First-principles data

With HSE, we obtain for a Si vacancy near the SiO$_2$ interface on both polar faces of 4H-SiC (model 3) (in 4H-SiC at 0.6 Å from interface 1, the Si-face (0001) side contacting SiO$_2$, (3C, 1O)-coordinated site) (remark: one site in one model; one charge is only metastable; includes a wider rearrangement of the stack; this method missed its lab check) an E$_{opt}$(-4 → -3) above E$_V$ of 4H-SiC of 3.17 eV, an E(q = -3, geometry of q = -4) − E(q = -3, relaxed geometry) of 0.44 eV and a configuration coordinate displacement ΔQ for the -3/-4 transition of 1.1 amu^½ Å.